Relaxed structures from a DFT study of NiCp2 adsorbed on hydroxylated monoclinic HfO2(-111), with 2.3 terminal OH and 2.3 bridging OH per nm²

They can include metastable forms and reference structures, such as a clean host or a free molecule. Learned potentials proposed many of the starting structures, and made any amorphous part.

A slab (C10H22Hf36NiO78, net moment 2 μB), relaxed in r2SCAN+rVV10 with the first 45 atoms held:
147
Lattice="11.8704 0 0 -4.9449 11.0328 0 0 0 32" pbc="T T F"
H 5.751 0.775 5.004
H 0.148 4.439 5
H 6.411 8.122 5.001
O 6.536 0.742 5.556
O 0.933 4.409 5.553
O 7.196 8.091 5.554
H 7.313 2.317 5.789
H 1.708 5.995 5.787
H -3.897 9.674 5.787
O 7.827 3.063 6.194
O 2.221 6.74 6.193
O -3.384 10.418 6.194
O 10.59 0.437 6.717
O 4.985 4.115 6.717
O -0.62 7.793 6.717
O 4.18 0.523 6.891
O -1.425 4.201 6.891
O 4.84 7.878 6.891
O 1.743 1.992 7.309
Hf 9.5 2.307 7.263
O 8.008 5.67 7.308
Hf 3.895 5.984 7.263
O 2.403 9.348 7.307
Hf -1.71 9.662 7.263
Hf 6.26 0.164 7.485
O 8.253 0.694 7.528
Hf 3.756 2.563 7.468
Hf 0.655 3.841 7.484
O 2.648 4.372 7.528
Hf -1.849 6.241 7.467
Hf 6.92 7.519 7.484
O -2.957 8.05 7.527
Hf 4.416 9.918 7.467
Hf 0.508 0.409 7.787
Hf 6.774 4.087 7.787
Hf 1.168 7.764 7.787
O 5.817 2.115 8.188
O 0.213 5.793 8.187
O 6.478 9.47 8.187
O -0.555 2.245 8.378
O 5.71 5.923 8.378
O 0.104 9.6 8.378
O 8.502 3.201 8.729
O 2.897 6.879 8.728
O -2.708 10.556 8.728
O 3.698 2.764 9.436
O -1.906 6.44 9.434
O 4.357 10.12 9.433
O 6.613 0.148 9.787
O 1.007 3.826 9.792
O 7.274 7.501 9.786
O 0.204 0.304 9.941
O 6.471 3.975 9.938
O 0.865 7.653 9.937
Hf 5.492 1.977 10.295
Hf -0.113 5.653 10.294
Hf 6.152 9.333 10.293
Hf 5.997 5.952 10.541
Hf 0.392 9.63 10.545
O 4.226 0.413 10.622
Hf -0.272 2.282 10.575
O -1.381 4.09 10.619
O 4.884 7.767 10.615
O 9.625 1.679 10.683
O 4.019 5.358 10.674
O -1.585 9.037 10.673
Hf -2.701 10.854 10.749
Hf 8.517 3.491 10.756
Hf 2.906 7.171 10.751
Hf 8.36 0.114 10.983
Hf 2.754 3.796 10.987
Hf -2.848 7.477 10.98
O 1.766 1.797 11.358
O 8.037 5.465 11.356
O 2.429 9.145 11.354
O 7.238 1.95 11.509
O 1.628 5.628 11.511
O -3.976 9.313 11.496
O 4.555 3.007 11.844
O -1.045 6.684 11.844
O 5.209 10.358 11.841
O -0.287 2.553 12.613
O 5.984 6.211 12.569
O 0.377 9.877 12.577
O 8.814 3.512 12.943
O 3.199 7.198 12.922
O -2.406 10.874 12.918
O 2.433 3.662 13.084
O -3.185 7.356 13.062
O 3.078 11.002 13.076
Hf 1.463 1.681 13.507
Hf 7.73 5.354 13.498
Hf 2.131 9.033 13.513
O 5.602 1.386 13.741
O 6.259 8.742 13.74
Hf 7.6 1.916 13.794
Hf 4.5 3.204 13.805
O 0.002 5.071 13.81
Hf 1.992 5.601 13.81
Hf -1.106 6.904 13.802
Hf -3.62 9.282 13.797
Hf 5.154 10.561 13.802
O 0.243 0.088 14.004
O 6.514 3.761 14.018
Hf 5.008 7.144 14.03
O 0.913 7.447 14.017
Hf -0.599 10.822 14.033
Hf -1.274 3.492 14.129
O 9.664 1.53 14.397
O 4.077 5.242 14.404
O -1.55 8.926 14.419
O -2.347 5.387 14.489
O 3.27 1.66 14.569
O 3.924 9.016 14.577
O 0.476 2.688 15.102
O 6.683 6.392 15.095
O 1.074 10.062 15.099
H 1.006 3.421 15.5
H 7.208 7.15 15.473
H 1.593 10.819 15.488
O 7.314 1.292 15.73
O 7.972 8.672 15.731
O 1.796 5.008 15.759
H 8.135 1.184 16.219
H 2.649 4.955 16.2
H -3.079 8.609 16.23
H 10.291 2.494 16.699
C 9.974 3.518 16.849
H 7.733 3.371 16.895
C 8.623 3.967 17.032
H 0.051 4.612 17.125
C -1.028 4.614 17.16
C 8.667 5.322 17.428
C -1.839 5.722 17.504
H 7.809 5.948 17.617
H -1.476 6.701 17.786
Ni 9.665 4.144 18.929
H -0.747 1.93 20.049
H 8.435 1.808 20.097
C 10.457 2.728 20.337
C 9.036 2.664 20.362
C -1.026 4.037 20.732
C 8.547 3.933 20.772
H -0.015 4.407 20.795
H 7.509 4.211 20.868
C 9.664 4.782 20.998
H -2.249 5.817 21.3

A slab (C10H22Hf36NiO78, net moment 2 μB), relaxed in r2SCAN+rVV10 with the first 45 atoms held:
147
Lattice="11.8704 0 0 -4.9449 11.0328 0 0 0 32" pbc="T T F"
H 5.751 0.775 5.004
H 0.148 4.439 5
H 6.411 8.122 5.001
O 6.536 0.742 5.556
O 0.933 4.409 5.553
O 7.196 8.091 5.554
H 7.313 2.317 5.789
H 1.708 5.995 5.787
H -3.897 9.674 5.787
O 7.827 3.063 6.194
O 2.221 6.74 6.193
O -3.384 10.418 6.194
O 10.59 0.437 6.717
O 4.985 4.115 6.717
O -0.62 7.793 6.717
O 4.18 0.523 6.891
O -1.425 4.201 6.891
O 4.84 7.878 6.891
O 1.743 1.992 7.309
Hf 9.5 2.307 7.263
O 8.008 5.67 7.308
Hf 3.895 5.984 7.263
O 2.403 9.348 7.307
Hf -1.71 9.662 7.263
Hf 6.26 0.164 7.485
O 8.253 0.694 7.528
Hf 3.756 2.563 7.468
Hf 0.655 3.841 7.484
O 2.648 4.372 7.528
Hf -1.849 6.241 7.467
Hf 6.92 7.519 7.484
O -2.957 8.05 7.527
Hf 4.416 9.918 7.467
Hf 0.508 0.409 7.787
Hf 6.774 4.087 7.787
Hf 1.168 7.764 7.787
O 5.817 2.115 8.188
O 0.213 5.793 8.187
O 6.478 9.47 8.187
O -0.555 2.245 8.378
O 5.71 5.923 8.378
O 0.104 9.6 8.378
O 8.502 3.201 8.729
O 2.897 6.879 8.728
O -2.708 10.556 8.728
O 3.7 2.764 9.434
O -1.907 6.444 9.433
O 4.361 10.129 9.441
O 6.619 0.147 9.794
O 1.007 3.825 9.783
O 7.271 7.509 9.789
O 0.205 0.298 9.942
O 6.471 3.976 9.939
O 0.866 7.655 9.938
Hf 5.495 1.975 10.297
Hf -0.115 5.653 10.294
Hf 6.142 9.341 10.313
Hf -0.268 2.276 10.547
Hf 5.998 5.956 10.541
Hf 0.395 9.634 10.544
O 4.225 0.414 10.614
O -1.381 4.091 10.614
O 4.882 7.769 10.618
O 9.629 1.68 10.686
O 4.02 5.359 10.673
O -1.587 9.037 10.674
Hf -2.698 10.85 10.75
Hf 8.512 3.495 10.751
Hf 2.905 7.171 10.751
Hf 8.373 0.112 11.01
Hf 2.756 3.797 10.98
Hf -2.851 7.474 10.982
O 8.035 5.474 11.35
O 1.77 1.795 11.352
O 2.431 9.148 11.36
O 7.242 1.949 11.508
O 1.626 5.624 11.5
O -3.975 9.306 11.513
O 4.549 3.01 11.841
O -1.055 6.684 11.845
O 5.207 10.348 11.888
O -0.275 2.547 12.576
O 5.991 6.223 12.572
O 0.376 9.886 12.574
O 8.802 3.54 12.919
O 3.189 7.183 12.909
O -2.4 10.883 12.915
O 2.428 3.661 13.08
O -3.182 7.335 13.081
O 3.081 11.008 13.113
Hf 1.471 1.684 13.503
Hf 7.736 5.362 13.507
Hf 2.125 9.029 13.507
O 5.586 1.393 13.717
O -0.012 5.074 13.744
Hf 7.585 1.937 13.798
Hf 4.491 3.21 13.805
Hf 1.981 5.603 13.799
Hf -1.113 6.889 13.807
O 6.259 8.749 13.797
Hf -3.619 9.285 13.789
Hf 5.141 10.572 13.892
O 0.252 0.099 13.991
Hf -1.264 3.469 14.038
O 6.499 3.78 13.989
Hf 4.998 7.136 14.03
O 0.899 7.449 14.014
Hf -0.598 10.826 14.03
O 9.653 1.591 14.391
O 4.056 5.245 14.412
O -1.544 8.925 14.4
O 3.259 1.664 14.58
O -2.344 5.347 14.578
O 3.9 8.97 14.561
O 0.429 2.724 15.093
O 6.678 6.382 15.105
O 1.079 10.078 15.102
H 0.944 3.481 15.486
H 7.208 7.125 15.492
H 1.586 10.849 15.476
O 7.262 1.379 15.717
O 1.704 5.012 15.734
O -3.852 8.673 15.733
H -3.024 8.62 16.218
H 6.029 9.556 16.186
H 8.036 1.292 16.284
H 2.51 4.959 16.254
C 5.583 10.41 16.681
H 0.412 0.752 16.829
C 11.272 0.513 17.12
H 3.501 9.747 17.168
C 4.292 10.471 17.292
C 10.446 1.277 17.974
C 9.188 0.61 18.089
H 10.719 2.201 18.46
H 7.344 7.915 18.648
H 8.347 0.937 18.681
Ni 5.808 10.339 18.835
C 6.929 8.583 19.387
H 4.886 7.747 19.722
H -3.312 10.08 19.686
C 5.625 8.5 19.948
C -4.304 9.731 19.929
C 5.456 9.598 20.833
C 6.656 10.36 20.822
H -0.087 0.232 21.38
H 4.567 9.824 21.402
